Simulation summary

According to r²SCAN, NaPd3H2 in Cmmm has a CIELAB lightness L* of 76, a CIELAB a* of 0.00, a b* of 7 and a chroma C* of 7. At the r²SCAN level, LaZnGa6 in P4/mmm shows a CIELAB lightness L* of 82, a CIELAB a* of 2, a b* of -4 and a chroma C* of 4. According to r²SCAN, Ti2CrGe2 in P4/mbm has a CIELAB lightness L* of 77, a CIELAB a* of -1, a b* of 1 and a chroma C* of 1. At the r²SCAN level, Nd3Ni13B2 in P6/mmm shows a CIELAB lightness L* of 83, a CIELAB a* of 0.00, a b* of 5 and a chroma C* of 5. At the r²SCAN level, HoAu3 in Pmmn shows a CIELAB lightness L* of 82, a CIELAB a* of 0.00, a b* of 12 and a chroma C* of 12. At the r²SCAN level, TaMo2 in I4/mmm shows a CIELAB lightness L* of 79, a CIELAB a* of 3, a b* of -3 and a chroma C* of 4. According to r²SCAN, Sr5AgAu2 in I4/mcm has a CIELAB lightness L* of 88, a CIELAB a* of -3, a b* of 4 and a chroma C* of 5. At the r²SCAN level, CaPd2Sn2 in C2/m shows a CIELAB lightness L* of 80, a CIELAB a* of -3, a b* of 16 and a chroma C* of 16.